First-principles data

compound & case & functional & remark & initial-state O 1s binding-energy shift (relative to its element's mean in the defect-free film) [eV] & initial-state O 1s binding-energy shift (relative to the same atom without the defect) [eV] \\
\hline
amorphous InGaZnO_x (In/Ga/Zn molar ratio 3/2/1) & O atom (bonded to 4 In; 3.20 Å from the defect) at an O vacancy (charge +2; the missing O was bonded to 4 In; nearest metals In at 2.3 Å, In at 2.5 Å, In at 2.6 Å, In at 2.9 Å and In at 3.2 Å) & DFT (r2SCAN) & not checked against measurements; a learned potential made the glass; without the cell's charged background, about 0.2 eV higher per unit of positive charge; with the core hole its sign may differ & -0.04 & -0.04 \\